Calculated properties

crystal, space group, system, functional, remark, result
bismuth nickel fluoride BiNiF₆, #148, "Pb-for-Bi substitution (PbBi), 1/4 substitution", LDA, doubtful, net spin moment of the cell 5.13 μB
scheelite-type europium orthovanadate, -, -, TM, -, net moment 1.0 μB/atom
(112̄0) C2 In1 Nb4 P1 surface, #187, 6.4 Å thick layer, SevenNet-0 (machine-learned potential), -, surface energy 2.0 J/m2
Pd-Au compound PdAu₂, #166, "(101̄1) slab, 6.1 Å thick layer", HSE06, -, calculated band gap 0.0 eV
IrF₃ (iridium trifluoride), #167, "(101̄0) slab, 4.3 Å thick layer", HSE06, doubtful: it includes the strain energy of another functional's geometry, surface energy 1.3 J/m2
CaMgCu2P2, P-3m1, "neutral P interstitial, 24-atom cell", BEEF-vdW, -, density of states within about 0.4 eV of the Fermi level 0.261 states/eV per atom
SrTeO₃ (strontium tellurite), #14, "Ga-for-Te substitution (GaTe), 1/8 substitution", r2SCAN+rVV10, doubtful: it includes the strain energy of another functional's geometry, substitution energy 0.7 eV
C1 Sb1 Ti2, #194, -, SOGGA, doubtful: it includes the strain energy of another functional's geometry, energy of formation -0.8 eV/atom